Calculated properties

[DFT (r2SCAN)] InB₃Sb₄ [Cm, No. 8]: avg. 1NN shell distance (Sb site) = 2.329 Å
[DFT (r2SCAN)] InGaB₃Sb₅ [Cm, No. 8] (remark: doubtful: the result may have an error that comes from the set-up or the analysis): avg. 1NN shell distance (Sb site) = 2.406 Å